Simulation summary

Calculations on Ba5Zn2Sn in I4/mcm with r2SCAN meta-GGA yield a mean Bader charge (Ba) of 0.99 e, a mean Bader charge (Zn) of -1.30 e and a mean Bader charge (Sn) of -2.28 e.
With r2SCAN+rVV10, we obtain for PaI2Br in Imm2 a mean Bader charge (Pa) of 1.86 e, a mean Bader charge (I) of -0.60 e and a mean Bader charge (Br) of -0.66 e.
With r2SCAN+rVV10, we obtain for RbUS2 in R-3m a mean Bader charge (Rb) of 0.79 e, a mean Bader charge (U) of 1.91 e and a mean Bader charge (S) of -1.35 e.
Calculations on C10H4O4Pb in P-1 with r2SCAN+rVV10 yield a mean Bader charge (H) of 0.12 e.
With r2SCAN meta-GGA, we obtain for HfFe2Al10 in Cmcm a mean Bader charge (Fe) of -5.29 e and a mean Bader charge (Al) of 0.93 e.
With r2SCAN meta-GGA, we obtain for NiPd8Ga2 in C2/m a mean Bader charge (Ni) of 0.37 e, a mean Bader charge (Pd) of -0.23 e and a mean Bader charge (Ga) of 0.72 e.
With r2SCAN meta-GGA, we obtain for Mg3W2Al18 in Fd-3m a mean Bader charge (Al) of 0.44 e.
With r2SCAN+rVV10, we obtain for C24H26N4 in P-1 a mean Bader charge (C) of 0.16 e and a mean Bader charge (H) of 0.05 e.
With r2SCAN meta-GGA, we obtain for Na3Ca3OsO8 in R-3m a mean Bader charge (Na) of 0.87 e, a mean Bader charge (Ca) of 1.55 e, a mean Bader charge (Os) of 2.71 e and a mean Bader charge (O) of -1.25 e.
Calculations on Tl2Hg2NiCl8 in C2/m with r2SCAN+U+rVV10 yield a mean Bader charge (Tl) of 0.77 e, a mean Bader charge (Hg) of 0.89 e, a mean Bader charge (Ni) of 1.16 e and a mean Bader charge (Cl) of -0.56 e.
Calculations on MgTi4InC2 in P-6m2 with r2SCAN meta-GGA yield a mean Bader charge (C) of -2.35 e.
Calculations on CoPd12Cu3 in P4/mmm with r2SCAN meta-GGA yield a mean Bader charge (Co) of 0.62 e, a mean Bader charge (Pd) of -0.13 e and a mean Bader charge (Cu) of 0.31 e.
With r2SCAN meta-GGA, we obtain for Ti2Ni2IrPtGa2 in Pm a mean Bader charge (Ti) of 1.50 e, a mean Bader charge (Ni) of -0.32 e, a mean Bader charge (Ir) of -1.50 e, a mean Bader charge (Pt) of -1.44 e and a mean Bader charge (Ga) of 0.29 e.
Calculations on Ce2GeNbN5 in Cmc2_1 with r2SCAN meta-GGA yield a mean Bader charge (Ce) of 1.91 e, a mean Bader charge (Ge) of 1.99 e, a mean Bader charge (Nb) of 2.26 e and a mean Bader charge (N) of -1.61 e.
Calculations on C9H8OS in P2_12_12_1 with r2SCAN+rVV10 yield a mean Bader charge (C) of -0.08 e and a mean Bader charge (H) of 0.09 e.
With r2SCAN+rVV10, we obtain for LiPb2CeSe4 in P2/m a mean Bader charge (Li) of 0.91 e, a mean Bader charge (Pb) of 0.96 e, a mean Bader charge (Ce) of 1.77 e and a mean Bader charge (Se) of -1.15 e.